Computed values

According to HSE06+TS (on r2SCAN+rVV10's structures), SiAs4Se8 (space group P-4, No. 81) (scheme: MBD, parts: layers) has an exfoliation energy per unit area (HSE06+TS-vdW) of 11.8 meV Å⁻².
According to HSE06+TS, AlGeTe (space group R-3m, No. 166) (scheme: MBD-FI, parts: layers) has an exfoliation energy per unit area (HSE06+TS-vdW) of 18.3 meV Å⁻².